We ran DFT-HSE06 on Sr8Te3SeH8 (C2/m) and found that its computed E_g is 2.45 eV.
When the CoNi2Ru (10-10) surface (R-3m, rhombohedral) (4.4 Å film) is calculated with optPBE-vdW, the DOS near E_F (about ±0.2 eV) is 1.822 states/eV per atom, the spin polarization near E_F is -30.23 % and the max. atomic spin moment m_s is 1.814 Bohr magnetons.
When a substitutional bismuth impurity at the tungsten site in wolframite-type MgO4W (1 in 8) is calculated with r²SCAN+D3(BJ), the total magnetic moment per cell is 1 Bohr magnetons and the max. atomic spin moment m_s is 0.325 Bohr magnetons.
When a (11-20)-cut slab of As2Ge2KNa (about 8 Å thick, with Li for the outermost Na) is calculated with DFT-PBEsol (remark: doubtful: the cells may differ in a second way, such as a distortion that only some of them made, so their differences needn't come from the stated change), the ionization potential is 3.06 eV.
We ran vdW-DF3-opt1 on a substitutional arsenic impurity at the germanium site (site 2 of 3) in Ge4Ta3Ti3 (C2, monoclinic) (1 in 12) and found that its DOS near E_F (about ±0.4 eV) is 0.402 states/eV per atom.
When CrTiV2 (P4/mmm, tetragonal) is calculated with PET-OMat-S (machine-learned potential) (remark: doubtful: the cell is unstable against strain in DFT), the elastic stiffness coefficient c44 is 11.34 GPa, the ν (Hill average) is 0.423, the isotropic aggregate V_P is 5.603 km s⁻¹, the S-wave velocity of the polycrystalline material is 2.044 km s⁻¹ and the Debye temperature from elastic wave velocities is 287.8 K.
We ran DFT-PBEsol on Co substituting for Ag (site 2 of 3) in Ag4SiSe4 (Cm) (1 in 16) and found that its a-axis length is 8.787 angstrom, its b lattice parameter is 8.796 angstrom, its unit-cell edge length c is 6.508 angstrom, its average distance from the dopant site to its 7 nearest neighbors is 2.606 angstrom and its relative variation of the volume per atom is -1.945 %.
We ran SevenNet-0 (machine-learned potential) on AlGaN2V12 (R-3, rhombohedral) and found that its elastic stiffness coefficient c11 is 222.5 GPa, its elastic stiffness coefficient c12 is 168.6 GPa, its elastic stiffness coefficient c13 is 123.3 GPa, its elastic stiffness coefficient c33 is 245.2 GPa, its elastic stiffness coefficient c44 is -20.93 GPa and its maximum zone-centre phonon frequency ω_max of the modelled cell is 520.4 cm-1.
When Al4O12ScY3 (Pm, monoclinic) is calculated with DFT-PBEsol, the cell volume per atom is 9.9 A^3/atom.
When Mg5S4Se (I4/mmm, tetragonal) is calculated with DFT (LDA), the cell volume per atom is 17.4 A^3/atom.
We ran MN15 on a substitutional rhenium impurity at the tantalum site in wolframite-type O4ScTa (1 in 4) and found that its computed HOMO-LUMO energy gap ΔE_HL is 3.895 eV and its total magnetic moment per cell is 2 Bohr magnetons.
When AlBaGa3 (I4mm, tetragonal) is calculated with DFT-PBEsol, the lowest q = 0 optical phonon frequency ν_opt (minus sign if imaginary) is 62.41 cm-1.